free-standing (111) slab of monoclinic (P21/c) ZrO2 with 6 cation layers, clean surfaces, 2 Al substituting for Zr and 1 O vacancy per 49 Å² cell, dopants in the surface cation layer
functional: r²SCAN+rVV10
remark: not checked against measurements
mean effective coordination number of Al: 3.95
mean bond length of Al: 1.789 Å
mean Bader charge of Al: 2.48 e
shortest distance from Al to Al: 3.37 Å
shortest distance from Al to O vacancy: 2.47 Å
mean change in the bond vectors far from the dopants: 0.01 Å

freestanding (010)-oriented HfO2 thin film 6 cation layers thick, cut from the ferroelectric orthorhombic Pca2_1 phase, polar axis c, 2×1 cell, bare, doped with 2 Al for Hf and 1 O vacancy per 53 Å² cell, dopants in the second cation layer at the face with the higher vacuum level before doping
functional: r²SCAN+rVV10
remark: not checked against measurements
mean effective coordination number of Al: 4.5
mean bond length of Al: 1.833 Å
mean Bader charge of Al: 2.49 e
shortest distance from Al to Al: 3.22 Å
shortest distance from Al to O vacancy: 2.14 Å
mean change in the bond vectors far from the dopants: 0.02 Å